Calculated properties

formula; space group; case; theory; calculated smallest direct gap [eV]
PbGaIO6; P312; (11-20)-oriented surface, film 10.3 angstroms in thickness; HSE06; 3.671
VHgO3; P-1; sheet, 1L; r2SCAN+D3(BJ); 2.613
Zn3MgSSe3; Cm; (010)-oriented surface, film 6.0 angstroms in thickness; HSE06; 3.437
HgCaO2; P6_3/mmc; (11-20)-oriented surface, film 3.6 angstroms in thickness; HISS; 5.089
ZrHfS3Se; C2/m; sheet, 2L; HSE06+D3; 1.607
SnZrHf2S8; Pm; sheet, 2L; HSE03; 2.036
rubidium hafnium chloride; R-3; (10-11)-oriented surface, film 11.6 angstroms in thickness; HSE06; 5.558
Mg5SSe4; Immm; -; HLE17; 2.559
Pb6S5Te; P2/m; (110)-oriented surface, film 7.3 angstroms in thickness; HSEsol+SOC; 1.440
Ag2RbCl3; Immm; (100)-oriented surface, film 8.5 angstroms in thickness; SCAN+rVV10; 2.813
CdNaAs; F-43m; (110)-oriented surface, film 18.4 angstroms in thickness; HSE06; 0.564
Al2Ga2NP3; P3m1; (11-20)-oriented surface, film 7.3 angstroms in thickness; HSE06; 2.532